Calculated properties

bare W(110) versus amorphous Si$_3$N$_4$ with surface densities of 4.3 nm⁻² NH$_2$ and 4.3 nm⁻² NH, initial uptake of tetrakis(dimethylamido)hafnium after the inhibitor 2,2,6,6-tetramethyl-3,5-heptanedione (enol) (100 Pa; a full layer wherever it stays), under 10 Pa of precursor by transition-state theory on r²SCAN+rVV10 (no better than guessing on published processes) (remark: this method missed its lab check on sticking probabilities; first steps on ideal surfaces, not a film's selectivity; one patch of a glass that a learned potential made; the slab has a lower form; this approach missed its lab check on selectivity; uptake on W(110) may be too high) -> log10 uptake rate on W(110) minus log10 uptake rate on Si$_3$N$_4$ at 150 °C -11.2, log10 uptake rate on W(110) minus log10 uptake rate on Si$_3$N$_4$ at 250 °C -9.5, log10 uptake rate on W(110) minus log10 uptake rate on Si$_3$N$_4$ at 350 °C -8.0